Computed values

[DFT-HSE06] FeRu₃ (Pmm2) (remark: doubtful: it includes the strain energy of another functional's geometry): heat of formation = 0.53 eV atom⁻¹